According to optB88-vdW//rev-vdW-DF2, the CH3C(C)CH2/Ru(10-15) adsorption system (remark: the same calculation in rev-vdW-DF2 missed its lab check) has a formation energy referenced to gas-phase CH4 and H2 of 2.27 eV.

According to r2SCAN+rVV10//rev-vdW-DF2, MoO(PhEt) adsorbed on Mo(110) (PhEt: ethylbenzene) (remark: the same calculation in rev-vdW-DF2 missed its lab check) has a formation energy w.r.t. Mo(s) + CH4(g) + H2O(g) + H2(g) of 5.04 eV.

At the rev-vdW-DF2 level, EtCp adsorbed on Rh(211) (remark: this method missed its lab check) shows a formation energy referenced to gas-phase CH4 and H2 of 4.40 eV.

At the DD-PBE0 level, the F_O defect in amorphous InGaZnO4 with a low mass density of 4.75 g cm⁻³ (threefold O site in the pristine host with Ga at 1.82 Å and In at 2.06 and 2.11 Å, EF = EC, ½F2 and ½O2 as references) (remark: a learned potential made the glass; not checked against measurements; one site in one model) shows an E^f (q = +1) of 0.03 eV.